{"compound": "SrMg6La5", "system": "(001) film, around 8 Å thick, {110} surface in the parent cubic setting, substitutional Nd on the outermost La sites", "method": "r2SCAN meta-GGA", "DOS spin polarization near EF [%]": 49.57, "maximum spin magnetic moment on a single atom [μB]": 3.906}
{"compound": "(101)-oriented SrZn2As2 surface", "space_group": "I4/mmm", "system": "11.5 Å thick", "method": "HSE06 hybrid DFT", "ionization potential [eV]": 4.89}
{"compound": "Pt2Se3Te", "space_group": "P2/m", "method": "rVV10", "N(E) within ~0.4 eV of EF [states/eV per atom]": 0.330}
{"compound": "Ta2AgAl3", "space_group": "P63/mmc", "system": "(10-10) surface, 13.4 Å film", "method": "SOGGA", "electron work function [eV]": 4.26}
{"compound": "DyPd2Sn", "space_group": "Fm-3m", "method": "SOGGA", "N(E) within ~0.2 eV of EF [states/eV per atom]": 2.398, "average Fermi velocity [10⁵ m/s]": 1.181, "DOS spin polarization near EF [%]": -79.61, "maximum spin magnetic moment on a single atom [μB]": 4.697, "experiment": "ordered moment 6.7 μB (L2_1 (Heusler), for Dy)"}
{"compound": "Ca2CuO3", "space_group": "Immm", "system": "yttrium substituting for calcium, 1/10 substitution", "method": "r2SCAN meta-GGA", "N(E) within ~0.4 eV of EF [states/eV per atom]": 0.174}
{"compound": "Cd4AsSe2I", "space_group": "I-42m", "system": "tellurium substituting for selenium, 1/8 substitution", "method": "HSE06 hybrid DFT", "calculated max. energy gap near EF [eV]": 1.261, "calculated E_LUMO − E_HOMO [eV]": 1.261}
{"compound": "(110)-oriented Y2ScAg surface", "space_group": "P4/mmm", "system": "9.9 Å thick", "method": "EV93", "N(E) within ~0.2 eV of EF [states/eV per atom]": 1.500}
{"compound": "PbHgSe2", "space_group": "P3m1", "method": "HSE06 hybrid DFT", "mean atomic volume [Å³ per atom]": 30.1}
{"compound": "(010)-oriented NaLiZnSe2 surface", "space_group": "C2/m", "system": "8.1 Å thick", "method": "r2SCAN+D3(BJ)-ATM", "γ_surf [J m-2]": 0.62}
{"compound": "(11-20)-oriented CaHgO2 surface", "space_group": "P63/mmc", "system": "5.3 Å thick", "method": "HISS", "CBM depth below vacuum [eV]": 1.60}
{"compound": "La2Au3Zn6", "space_group": "P31m", "system": "neutral gold antisite on the lanthanum site, 33-atom host supercell", "method": "BEEF-vdW", "N(E) within ~0.4 eV of EF [states/eV per atom]": 0.534}
{"compound": "SrRu2O6", "space_group": "P-31m", "system": "phosphorus substituting for oxygen, 1/18 substitution", "method": "DFT (PBEsol)", "substitution energy E_sub [eV]": 2.17}
{"compound": "PtPdNi2SiGe3", "space_group": "Pm", "method": "DFT-LDA", "remark": "doubtful: it includes the strain energy of another functional's geometry", "E_f [eV per atom]": -0.47}
{"compound": "In4GaAl3N8", "space_group": "Pm", "system": "neutral In vacancy (site 3 of 4), 32-atom cell, from the pure elements", "method": "DFT (PBEsol)", "formation enthalpy [eV]": 6.18}
{"compound": "(11-20)-oriented LaOH surface", "space_group": "R-3m", "system": "6.0 Å thick", "method": "HSE06 hybrid DFT", "γ_surf [J m-2]": 0.87}